Computed values

Calculations on Nb2O2IBr3 (P1) with LDA (remark: doubtful) yield an E_form of -2.09 eV atom⁻¹.
Calculations on MgCdSSe (Pmn21, orthorhombic) with PET-OMat-S (machine-learned potential) yield an E_form of -0.97 eV atom⁻¹.